Relaxed structures from a DFT study of these cases:
- an O vacancy with added F near the interface of SiO2 on the polar faces of 4H-SiC
- an O vacancy near the interface of SiO2 on the polar faces of 4H-SiC

They can include metastable forms and reference structures, such as a clean host or a free molecule. Learned potentials proposed many of the starting structures, and made any amorphous part.

A periodic cell (C91FH8O62Si120, charge +1), relaxed in r2SCAN:
282
Lattice="11.0972 0 0 -0.4268 11.089 0 -0.8096 0.6209 25.9901" pbc="T T T"
C 4.045 4.634 0.508
C 3.159 7.627 0.63
C 4.922 1.635 0.662
C 0.96 5.303 0.737
C 6.146 6.862 0.704
C 8.266 9.028 0.712
C 10.838 0.117 0.772
C 7.949 1.042 0.751
C 1.875 2.386 0.772
C 10.001 3.054 0.796
C 7.023 3.893 0.786
C 9.175 6.07 0.824
C 0.174 8.293 0.813
C 5.292 9.818 0.797
C 2.306 10.565 0.767
Si 3.616 2.901 1.242
Si 2.744 5.855 1.174
Si 5.726 5.131 1.295
Si 4.867 8.086 1.336
Si 1.887 8.822 1.346
Si 7.024 10.323 1.279
Si 1.448 0.666 1.385
Si 6.586 2.179 1.357
Si 0.594 3.582 1.392
Si 8.728 4.321 1.398
Si -0.234 6.589 1.443
Si 7.843 7.322 1.357
Si 9.973 9.504 1.383
Si 4.023 11.046 1.371
Si 9.623 1.369 1.505
C 2.746 5.849 3.14
C 3.615 2.906 3.177
C 5.724 5.117 3.206
C 7.871 7.323 3.246
C 4.875 8.076 3.228
C 1.902 8.81 3.241
C 7.029 10.318 3.207
C 1.463 0.677 3.27
C 9.597 1.397 3.344
C 6.59 2.16 3.251
C 0.612 3.616 3.277
C 8.731 4.364 3.278
C -0.225 6.577 3.302
C 9.995 9.528 3.271
C 4.031 11.043 3.254
Si 2.334 4.133 3.832
Si 4.447 6.346 3.833
Si 6.59 8.576 3.844
Si 6.168 0.439 3.87
Si 3.181 1.187 3.862
Si 0.206 1.904 3.93
Si 8.294 2.642 3.903
Si 5.306 3.395 3.852
Si 10.44 4.851 3.904
Si 7.434 5.601 3.865
Si 1.493 7.078 3.86
Si 9.578 7.81 3.895
Si 3.605 9.313 3.868
Si 0.617 10.034 3.882
Si 8.723 10.761 3.907
C 4.459 6.35 5.749
C 6.173 0.436 5.772
C 3.187 1.185 5.77
C 0.202 1.909 5.812
C 8.298 2.646 5.794
C 5.314 3.393 5.763
C 2.338 4.135 5.755
C 10.441 4.859 5.793
C 7.444 5.605 5.768
C 1.492 7.083 5.766
C 9.587 7.817 5.785
C 6.596 8.573 5.753
C 3.613 9.315 5.767
C 0.627 10.042 5.781
C 8.727 10.774 5.796
Si 1.488 0.681 6.407
Si 9.583 1.416 6.407
Si 6.588 2.158 6.4
Si 3.612 2.905 6.395
Si 0.634 3.637 6.403
Si 8.729 4.373 6.395
Si 5.736 5.117 6.383
Si 2.765 5.854 6.391
Si -0.22 6.588 6.39
Si 7.873 7.335 6.381
Si 4.889 8.078 6.376
Si 1.914 8.812 6.39
Si 10.015 9.547 6.395
Si 7.017 10.292 6.399
Si 4.04 11.039 6.393
C 1.494 0.689 8.303
C 9.587 1.424 8.297
C 6.59 2.159 8.304
C 3.617 2.904 8.303
C 0.636 3.64 8.301
C 8.736 4.374 8.288
C 5.745 5.12 8.286
C 2.77 5.856 8.295
C -0.215 6.593 8.283
C 7.879 7.341 8.275
C 4.894 8.082 8.277
C 1.92 8.816 8.285
C 10.022 9.557 8.278
C 7.019 10.298 8.292
C 4.044 11.039 8.296
Si 7.88 0.932 8.924
Si 4.883 1.668 8.948
Si 1.917 2.419 8.938
Si 10.024 3.146 8.916
Si 7.027 3.884 8.906
Si 4.044 4.623 8.932
Si 1.067 5.361 8.921
Si 9.165 6.105 8.884
Si 6.168 6.852 8.898
Si 3.197 7.583 8.921
Si 0.21 8.326 8.891
Si 8.31 9.074 8.893
Si 5.315 9.803 8.928
Si 2.345 10.542 8.924
Si -0.646 11.284 8.903
C 7.887 0.937 10.83
C 10.027 3.145 10.835
C 7.035 3.882 10.808
C 4.054 4.627 10.85
C 1.073 5.36 10.831
C 9.167 6.106 10.78
C 6.173 6.858 10.795
C 3.204 7.588 10.833
C 0.216 8.33 10.774
C 8.316 9.088 10.782
C 5.318 9.806 10.843
C 2.349 10.548 10.822
C -0.636 11.291 10.788
C 4.879 1.668 10.879
C 1.92 2.432 10.856
Si 1.494 0.694 11.424
Si 9.612 1.403 11.436
Si 6.596 2.158 11.449
Si 8.741 4.385 11.379
Si 5.774 5.131 11.409
Si -0.213 6.609 11.367
Si 7.886 7.364 11.354
Si 1.915 8.825 11.424
Si 10.037 9.565 11.383
Si 7.028 10.301 11.445
Si 3.617 2.921 11.526
Si 0.629 3.646 11.478
Si 2.781 5.867 11.467
Si 4.906 8.085 11.475
Si 4.037 11.018 11.514
C -0.223 6.61 13.233
C 7.913 7.378 13.213
C 1.5 0.704 13.282
C 6.584 2.138 13.349
C 8.723 4.251 13.303
C 5.812 5.13 13.301
C 1.903 8.829 13.301
C 10.054 9.559 13.251
C 7.03 10.302 13.34
C 9.632 1.365 13.356
C 0.602 3.644 13.446
C 2.793 5.882 13.377
C 4.925 8.08 13.421
C 3.62 2.946 13.507
C 4.033 10.996 13.47
Si 10.418 4.947 13.849
Si 7.529 5.688 13.78
Si 9.626 7.843 13.829
Si 8.304 2.518 13.871
Si 1.461 7.122 13.905
Si 0.64 10.067 13.899
Si 8.761 10.728 13.924
Si 6.179 0.428 14.033
Si 3.175 1.17 14.017
Si 0.232 1.871 14.007
Si 5.392 3.433 13.996
Si 4.537 6.34 13.957
Si 6.659 8.576 13.962
Si 2.288 4.216 14.079
Si 3.566 9.235 14.067
C 8.875 5.052 14.867
H 1.249 7.161 15.348
F 8.38 2.449 15.478
O 9.565 7.942 15.453
O 0.678 10.225 15.541
O 6.254 0.572 15.647
O 2.928 1.07 15.641
O 5.636 3.682 15.613
O 4.776 6.176 15.578
O 7.01 8.541 15.583
O 8.764 10.489 15.557
O 0.384 1.653 15.662
H 8.673 4.367 15.681
O 1.952 4.508 15.671
O 3.331 8.923 15.669
Si 8.508 8.981 16.137
Si 1.5 0.559 16.258
Si 5.178 4.932 16.555
H 10.08 1.575 16.993
Si 2.381 5.121 17.125
O 2.446 6.736 17.119
Si 3.084 8.236 17.142
Si 6.408 0.809 17.262
O 3.855 4.511 17.37
O 6.207 5.336 17.714
O 8.769 8.871 17.695
O 9.682 1.326 17.835
O 5.004 1.505 17.755
O 4.546 8.166 17.807
O 6.116 10.364 17.843
O 1.173 11.498 17.852
O 2.077 9.105 18.056
Si 8.263 1.959 18.282
O 8.427 3.614 18.347
O 1.485 4.549 18.337
O 8.877 6.333 18.562
Si 5.605 9.05 18.646
Si 8.395 7.853 18.902
Si 1.454 10.306 18.954
O 6.79 8.025 19.052
Si 4.564 2.207 19.154
O 2.99 2.551 19.212
Si 8.609 4.911 19.335
Si 5.835 5.063 19.317
O 5.422 3.515 19.468
Si 1.876 3.627 19.637
O 0.041 9.975 19.641
O 7.995 1.385 19.782
H 4.804 5.97 19.811
O 4.875 9.558 19.98
O 7.223 5.192 20.134
O 0.554 2.851 20.152
O 9.133 8.379 20.225
O 2.495 10.636 20.169
O 4.942 1.149 20.304
O 9.771 4.644 20.414
Si 4.046 10.744 20.678
Si 10.059 9.584 20.781
O 2.406 4.573 20.871
Si 8.596 1.059 21.241
Si -0.542 3.462 21.196
O 9.115 10.826 21.212
O 9.531 2.319 21.672
O 1.034 6.646 21.745
O -0.244 8.99 22.064
O 7.319 0.873 22.235
Si 1.597 5.175 22.153
O 4.484 10.636 22.233
O 0.325 4.162 22.401
Si 0.196 7.604 22.75
Si 5.587 11.483 23.086
O 9.965 6.772 23.205
O 2.466 5.406 23.506
O 5.191 1.536 23.847
O 1.157 7.894 24.029
O 8.804 4.466 24.117
O 9.747 2.043 24.323
O 4.148 3.697 24.25
O 5.027 6.004 24.299
O 3.933 8.215 24.277
O 6.675 8.23 24.291
O 2.358 10.124 24.339
O 8.686 10.386 24.341
O 6.125 10.624 24.333
O -0.02 11.248 24.342
O 2.6 1.601 24.387
Si 9.579 5.874 24.483
Si 3.646 5.16 24.6
Si 4.066 2.2 24.766
Si 5.303 7.516 24.822
Si 2.43 8.568 24.765
Si 7.303 9.662 24.846
Si 1.479 11.331 24.912
Si 9.612 11.636 24.893
Si 8.779 3.126 25.056
O 7.43 2.139 25.342
O -0.103 5.658 25.298
O 8.554 6.777 25.368
H 0.984 3.021 25.667
H 6.244 4.5 25.681
H -0.657 8.866 25.707
H 4.451 10.451 25.695

A periodic cell (C91FH8O62Si120, charge -1), relaxed in r2SCAN:
282
Lattice="11.0972 0 0 -0.4268 11.089 0 -0.8096 0.6209 25.9901" pbc="T T T"
C 4.043 4.62 0.504
C 3.157 7.613 0.626
C 7.949 1.028 0.744
C 4.921 1.62 0.656
C 0.959 5.288 0.732
C 6.144 6.847 0.699
C 8.263 9.014 0.702
C 10.837 0.102 0.764
C 1.874 2.37 0.765
C 10.002 3.039 0.788
C 7.021 3.878 0.778
C 9.173 6.056 0.816
C 0.172 8.277 0.805
C 5.292 9.803 0.788
C 2.305 10.549 0.762
Si 3.614 2.885 1.242
Si 2.741 5.84 1.176
Si 5.724 5.116 1.295
Si 4.865 8.072 1.336
Si 1.885 8.807 1.348
Si 7.022 10.308 1.278
Si 1.447 0.65 1.385
Si 6.585 2.164 1.356
Si 0.594 3.567 1.391
Si 8.727 4.306 1.395
Si -0.236 6.573 1.441
Si 7.841 7.308 1.354
Si 9.971 9.488 1.38
Si 4.023 11.03 1.37
Si 9.622 1.354 1.501
C 2.744 5.833 3.132
C 6.589 2.143 3.242
C 3.614 2.889 3.169
C 5.722 5.101 3.198
C 7.869 7.308 3.237
C 4.873 8.06 3.22
C 1.9 8.794 3.235
C 7.028 10.302 3.198
C 4.029 11.026 3.247
C 1.462 0.659 3.263
C 9.596 1.38 3.335
C 0.612 3.6 3.268
C 8.729 4.347 3.267
C -0.227 6.562 3.293
C 9.993 9.511 3.262
Si 2.334 4.116 3.833
Si 4.444 6.33 3.834
Si 6.588 8.56 3.846
Si 6.166 0.421 3.871
Si 3.18 1.17 3.865
Si 0.205 1.887 3.93
Si 8.293 2.625 3.902
Si 5.304 3.378 3.854
Si 10.439 4.835 3.904
Si 7.432 5.585 3.865
Si 1.491 7.062 3.863
Si 9.576 7.794 3.896
Si 3.603 9.296 3.873
Si 0.615 10.017 3.886
Si 8.722 10.743 3.907
C 2.34 4.119 5.744
C 4.456 6.335 5.739
C 6.593 8.556 5.745
C 6.171 0.414 5.762
C 3.186 1.168 5.764
C 0.201 1.891 5.802
C 8.297 2.627 5.781
C 5.312 3.376 5.753
C 10.441 4.842 5.781
C 7.442 5.588 5.756
C 1.491 7.065 5.759
C 9.585 7.799 5.777
C 3.61 9.296 5.764
C 0.624 10.024 5.777
C 8.725 10.752 5.785
Si 1.486 0.664 6.415
Si 9.581 1.394 6.406
Si 6.586 2.137 6.399
Si 3.612 2.889 6.402
Si 0.637 3.622 6.403
Si 8.728 4.356 6.396
Si 5.733 5.103 6.384
Si 2.764 5.837 6.4
Si -0.22 6.57 6.395
Si 7.869 7.317 6.386
Si 4.887 8.06 6.386
Si 1.91 8.793 6.401
Si 10.012 9.526 6.405
Si 7.016 10.272 6.406
Si 4.039 11.02 6.401
C 1.491 0.671 8.298
C 9.585 1.397 8.276
C 6.586 2.134 8.282
C 3.616 2.887 8.298
C 0.642 3.625 8.279
C 8.735 4.355 8.269
C 5.739 5.106 8.267
C 2.768 5.838 8.293
C -0.214 6.575 8.271
C 7.874 7.323 8.263
C 4.894 8.062 8.277
C 1.916 8.797 8.285
C 10.019 9.534 8.277
C 7.018 10.277 8.289
C 4.042 11.019 8.292
Si 7.879 0.914 8.927
Si 1.913 2.405 8.95
Si 10.035 3.119 8.899
Si 7.013 3.864 8.89
Si 4.047 4.608 8.946
Si 1.062 5.342 8.935
Si 9.164 6.093 8.887
Si 6.171 6.829 8.915
Si 3.196 7.564 8.934
Si 0.205 8.302 8.91
Si 8.306 9.048 8.913
Si 5.315 9.783 8.939
Si 2.342 10.523 8.933
Si -0.65 11.263 8.911
Si 4.883 1.65 8.954
C 7.011 3.856 10.749
C 7.885 0.92 10.821
C 10.047 3.11 10.767
C 1.069 5.341 10.83
C 9.166 6.09 10.75
C 6.176 6.835 10.802
C 3.204 7.57 10.835
C 0.209 8.303 10.783
C 8.312 9.056 10.792
C 5.318 9.787 10.843
C 2.345 10.529 10.821
C -0.641 11.268 10.785
C 4.877 1.648 10.871
C 1.913 2.42 10.854
C 4.061 4.613 10.851
Si 8.737 4.336 11.305
Si 1.487 0.681 11.429
Si 9.612 1.402 11.436
Si -0.229 6.573 11.412
Si 7.891 7.319 11.411
Si 1.907 8.803 11.435
Si 10.031 9.543 11.403
Si 6.598 2.154 11.45
Si 3.612 2.907 11.529
Si 0.607 3.636 11.511
Si 5.796 5.106 11.453
Si 2.778 5.845 11.479
Si 4.913 8.061 11.49
Si 7.032 10.282 11.455
Si 4.037 11.002 11.517
C 8.728 4.259 13.082
C 1.494 0.688 13.282
C 9.622 1.388 13.347
C 6.596 2.147 13.343
C 5.853 5.113 13.328
C -0.226 6.567 13.263
C 7.904 7.331 13.261
C 1.9 8.812 13.306
C 10.04 9.547 13.259
C 7.029 10.294 13.341
C 2.801 5.866 13.377
C 4.93 8.063 13.43
C 3.611 2.931 13.49
C 0.568 3.652 13.457
C 4.039 10.987 13.465
Si 8.33 2.643 13.848
Si 1.441 7.087 13.895
Si 9.616 7.788 13.871
Si 0.626 10.05 13.895
Si 8.76 10.755 13.913
Si 6.194 0.442 14.016
Si 3.172 1.163 14.001
Si 0.224 1.889 13.992
Si 5.389 3.435 13.983
Si 10.203 4.924 14.009
Si 7.73 5.557 13.97
Si 4.568 6.302 13.951
Si 6.684 8.544 13.964
Si 2.256 4.2 14.059
Si 3.568 9.22 14.055
C 8.982 5.375 15.304
H 1.277 7.151 15.344
F 8.374 2.543 15.454
O 9.637 8.09 15.48
O 0.683 10.217 15.543
O 6.236 0.585 15.641
O 2.934 1.062 15.633
O 5.552 3.634 15.624
O 4.763 6.168 15.59
O 7.029 8.577 15.599
O 8.738 10.571 15.56
O 0.384 1.648 15.655
O 2.001 4.487 15.675
O 3.332 8.936 15.671
Si 8.519 9.057 16.133
Si 1.498 0.561 16.232
H 9.108 5.895 16.238
Si 5.181 4.916 16.545
H 10.074 1.629 16.949
Si 2.395 5.124 17.113
O 2.443 6.741 17.136
Si 3.08 8.239 17.125
Si 6.407 0.847 17.237
O 3.869 4.542 17.424
O 6.213 5.316 17.716
O 8.755 8.939 17.707
O 9.699 1.392 17.808
O 5.014 1.553 17.765
O 4.539 8.186 17.806
O 1.174 11.504 17.838
O 6.096 10.409 17.854
O 2.08 9.105 18.064
Si 8.269 1.992 18.255
O 1.486 4.562 18.332
O 8.411 3.632 18.42
O 8.873 6.383 18.594
Si 5.594 9.08 18.629
Si 8.383 7.907 18.893
Si 1.456 10.318 18.932
O 6.779 8.062 19.053
Si 4.562 2.237 19.161
O 2.979 2.554 19.231
Si 8.589 4.957 19.349
Si 5.819 5.087 19.308
O 5.399 3.545 19.53
Si 1.867 3.643 19.623
O 0.048 9.991 19.646
O 8.014 1.36 19.751
H 4.793 6.006 19.791
O 4.867 9.572 19.978
O 0.532 2.886 20.148
O 7.199 5.243 20.145
O 9.108 8.431 20.234
O 2.488 10.655 20.162
O 4.938 1.168 20.308
O 9.755 4.707 20.441
Si 4.039 10.761 20.662
Si 10.061 9.612 20.779
O 2.398 4.578 20.873
Si 8.598 1.08 21.217
Si -0.563 3.501 21.185
O 9.148 10.867 21.241
O 9.501 2.363 21.658
O 1.034 6.655 21.745
Si 1.591 5.179 22.148
O -0.249 8.995 22.064
O 7.319 0.883 22.218
O 4.474 10.649 22.225
O 0.313 4.177 22.405
Si 0.187 7.609 22.744
Si 5.589 11.486 23.067
O 9.959 6.77 23.202
O 2.461 5.409 23.506
O 5.2 1.534 23.849
O 1.145 7.892 24.03
O 8.808 4.453 24.11
O 4.13 3.684 24.241
O 9.75 2.028 24.314
O 5.024 5.989 24.294
O 3.925 8.194 24.271
O 6.667 8.22 24.285
O 2.359 10.109 24.337
O 8.686 10.371 24.336
O 6.129 10.616 24.308
O -0.019 11.233 24.337
O 2.604 1.582 24.379
Si 9.579 5.863 24.476
Si 3.639 5.149 24.598
Si 4.066 2.188 24.763
Si 5.298 7.501 24.82
Si 2.425 8.554 24.765
Si 7.298 9.653 24.838
Si 1.48 11.315 24.911
Si 9.612 11.621 24.887
Si 8.783 3.111 25.051
O 7.434 2.125 25.333
O -0.104 5.648 25.29
O 8.548 6.761 25.359
H 0.983 3.005 25.66
H 6.241 4.484 25.674
H -0.656 8.851 25.7
H 4.452 10.437 25.686

A periodic cell (C91FH8O62Si120, net moment 1 μB), relaxed in r2SCAN:
282
Lattice="11.0972 0 0 -0.4268 11.089 0 -0.8096 0.6209 25.9901" pbc="T T T"
C 4.045 4.622 0.504
C 3.158 7.615 0.626
C 7.949 1.03 0.744
C 4.921 1.623 0.656
C 0.96 5.29 0.731
C 6.145 6.85 0.699
C 8.264 9.016 0.704
C 10.838 0.104 0.764
C 1.874 2.373 0.765
C 10.002 3.042 0.789
C 7.022 3.881 0.779
C 9.174 6.058 0.817
C 0.173 8.28 0.805
C 5.292 9.806 0.789
C 2.306 10.552 0.761
Si 3.615 2.888 1.239
Si 2.743 5.843 1.172
Si 5.725 5.119 1.293
Si 4.866 8.074 1.333
Si 1.886 8.809 1.345
Si 7.023 10.31 1.275
Si 1.448 0.653 1.382
Si 6.586 2.166 1.353
Si 0.594 3.569 1.388
Si 8.728 4.309 1.393
Si -0.235 6.576 1.438
Si 7.842 7.31 1.353
Si 9.972 9.491 1.378
Si 4.023 11.033 1.367
Si 9.622 1.356 1.5
C 2.745 5.836 3.132
C 6.589 2.146 3.242
C 3.614 2.893 3.17
C 5.722 5.104 3.199
C 7.87 7.311 3.238
C 4.873 8.063 3.221
C 1.9 8.798 3.236
C 7.029 10.304 3.198
C 4.029 11.029 3.247
C 1.462 0.663 3.264
C 9.596 1.383 3.336
C 0.612 3.603 3.269
C 8.73 4.35 3.268
C -0.226 6.565 3.294
C 9.994 9.515 3.263
Si 5.305 3.382 3.85
Si 2.334 4.12 3.829
Si 4.445 6.333 3.83
Si 6.588 8.563 3.842
Si 6.167 0.425 3.867
Si 3.18 1.173 3.861
Si 0.205 1.89 3.927
Si 8.293 2.628 3.898
Si 10.44 4.838 3.9
Si 7.433 5.588 3.861
Si 1.492 7.065 3.859
Si 9.577 7.797 3.893
Si 3.603 9.3 3.868
Si 0.615 10.021 3.882
Si 8.722 10.746 3.903
C 2.34 4.122 5.745
C 4.456 6.338 5.739
C 6.593 8.559 5.746
C 6.171 0.418 5.763
C 3.186 1.172 5.765
C 0.201 1.895 5.803
C 8.296 2.631 5.782
C 5.312 3.379 5.754
C 10.441 4.846 5.782
C 7.442 5.591 5.757
C 1.491 7.069 5.76
C 9.585 7.803 5.777
C 3.61 9.3 5.764
C 0.624 10.028 5.778
C 8.725 10.756 5.786
Si 1.486 0.668 6.409
Si 9.581 1.398 6.4
Si 6.586 2.141 6.394
Si 3.612 2.893 6.397
Si 0.637 3.625 6.397
Si 8.727 4.359 6.39
Si 5.733 5.106 6.378
Si 2.764 5.841 6.393
Si -0.22 6.574 6.388
Si 7.87 7.321 6.38
Si 4.887 8.064 6.379
Si 1.911 8.797 6.395
Si 10.013 9.53 6.399
Si 7.016 10.276 6.4
Si 4.038 11.024 6.395
C 1.491 0.676 8.299
C 9.585 1.402 8.277
C 6.585 2.138 8.284
C 3.616 2.892 8.3
C 0.641 3.629 8.281
C 8.734 4.358 8.27
C 5.738 5.11 8.268
C 2.768 5.842 8.294
C -0.215 6.579 8.272
C 7.875 7.327 8.263
C 4.893 8.067 8.276
C 1.916 8.801 8.285
C 10.019 9.539 8.278
C 7.018 10.281 8.289
C 4.041 11.023 8.293
Si 7.878 0.918 8.92
Si 4.882 1.654 8.948
Si 1.913 2.409 8.943
Si 10.033 3.123 8.892
Si 7.012 3.867 8.882
Si 4.045 4.612 8.939
Si 1.062 5.347 8.926
Si 9.164 6.094 8.876
Si 6.169 6.835 8.905
Si 3.196 7.569 8.927
Si 0.206 8.307 8.901
Si 8.306 9.053 8.903
Si 5.314 9.788 8.932
Si 2.342 10.528 8.928
Si -0.65 11.269 8.904
C 9.164 6.088 10.749
C 7.884 0.923 10.822
C 10.044 3.113 10.772
C 7.011 3.859 10.752
C 1.068 5.348 10.832
C 6.175 6.842 10.799
C 3.203 7.575 10.834
C 0.209 8.307 10.782
C 8.312 9.061 10.79
C 5.316 9.792 10.842
C 2.344 10.535 10.823
C -0.64 11.276 10.784
C 4.875 1.653 10.873
C 1.914 2.426 10.857
C 4.059 4.619 10.854
Si 8.734 4.336 11.294
Si 1.489 0.687 11.425
Si 9.61 1.401 11.43
Si 6.595 2.154 11.442
Si 5.792 5.113 11.434
Si -0.232 6.579 11.394
Si 7.892 7.325 11.387
Si 1.909 8.809 11.43
Si 10.033 9.552 11.388
Si 7.029 10.286 11.448
Si 3.613 2.912 11.527
Si 0.608 3.64 11.495
Si 2.778 5.852 11.474
Si 4.909 8.068 11.482
Si 4.036 11.007 11.515
C 8.727 4.274 13.094
C 7.92 7.334 13.249
C 1.495 0.701 13.282
C 6.597 2.15 13.342
C 5.849 5.123 13.324
C -0.243 6.582 13.26
C 1.898 8.817 13.305
C 10.047 9.568 13.251
C 7.031 10.292 13.34
C 9.617 1.391 13.356
C 2.795 5.873 13.378
C 4.93 8.068 13.426
C 3.611 2.941 13.498
C 0.566 3.659 13.462
C 4.039 10.993 13.47
Si 8.325 2.635 13.834
Si 9.626 7.842 13.831
Si 10.25 4.923 13.943
Si 7.669 5.577 13.893
Si 1.441 7.098 13.903
Si 0.636 10.063 13.895
Si 8.755 10.752 13.917
Si 6.195 0.44 14.02
Si 3.174 1.169 14.008
Si 0.223 1.886 13.999
Si 5.389 3.436 13.988
Si 4.558 6.317 13.954
Si 6.677 8.548 13.964
Si 2.262 4.211 14.07
Si 3.568 9.226 14.059
C 8.966 5.379 15.302
F 8.411 2.697 15.444
H 1.26 7.153 15.351
O 9.597 8.008 15.459
O 0.677 10.222 15.541
O 6.272 0.6 15.639
O 2.929 1.066 15.637
O 5.589 3.656 15.62
O 4.768 6.171 15.587
O 7.019 8.558 15.595
O 8.754 10.529 15.557
O 0.382 1.651 15.659
O 1.978 4.498 15.677
O 3.33 8.932 15.669
Si 8.513 9.018 16.132
Si 1.496 0.561 16.244
H 8.98 5.512 16.375
Si 5.176 4.923 16.551
H 10.082 1.627 16.956
Si 2.388 5.126 17.12
O 2.446 6.742 17.13
Si 3.083 8.24 17.132
Si 6.414 0.842 17.246
O 3.862 4.53 17.405
O 6.212 5.323 17.715
O 8.771 8.899 17.697
O 9.693 1.38 17.805
O 5.015 1.544 17.754
O 4.546 8.183 17.801
O 6.107 10.398 17.844
O 1.171 11.502 17.844
O 2.081 9.108 18.06
Si 8.272 1.986 18.269
O 1.482 4.561 18.335
O 8.422 3.633 18.407
O 8.871 6.357 18.591
Si 5.6 9.075 18.631
Si 8.389 7.885 18.9
Si 1.455 10.313 18.942
O 6.786 8.053 19.047
Si 4.56 2.228 19.154
O 2.979 2.553 19.217
Si 5.819 5.081 19.313
Si 8.592 4.94 19.371
O 5.402 3.537 19.508
Si 1.868 3.638 19.628
O 0.044 9.982 19.642
O 8.016 1.366 19.762
H 4.79 5.999 19.789
O 4.87 9.57 19.973
O 0.534 2.879 20.146
O 7.197 5.229 20.152
O 9.119 8.409 20.232
O 2.489 10.648 20.165
O 4.939 1.161 20.298
O 9.754 4.687 20.457
Si 4.041 10.756 20.666
Si 10.063 9.598 20.782
O 2.403 4.573 20.872
Si 8.6 1.068 21.229
Si -0.553 3.484 21.2
O 9.137 10.847 21.232
O 9.515 2.341 21.667
O 1.034 6.645 21.743
O -0.243 8.989 22.063
O 7.318 0.876 22.221
Si 1.598 5.175 22.152
O 4.479 10.645 22.224
O 0.326 4.164 22.41
Si 0.192 7.602 22.746
Si 5.589 11.483 23.074
O 9.961 6.767 23.201
O 2.468 5.41 23.505
O 5.198 1.534 23.846
O 1.151 7.887 24.029
O 8.808 4.454 24.109
O 4.135 3.686 24.242
O 9.75 2.03 24.315
O 5.029 5.99 24.295
O 3.929 8.198 24.271
O 6.671 8.221 24.285
O 2.359 10.11 24.334
O 8.687 10.374 24.335
O 6.128 10.615 24.315
O -0.019 11.235 24.336
O 2.603 1.585 24.378
Si 9.579 5.864 24.477
Si 3.645 5.151 24.599
Si 4.066 2.189 24.762
Si 5.302 7.503 24.819
Si 2.429 8.555 24.763
Si 7.301 9.653 24.839
Si 1.48 11.317 24.908
Si 9.613 11.624 24.887
Si 8.782 3.114 25.05
O 7.433 2.127 25.334
O -0.104 5.648 25.291
O 8.55 6.763 25.36
H 0.984 3.007 25.66
H 6.242 4.487 25.674
H -0.656 8.854 25.7
H 4.451 10.439 25.687
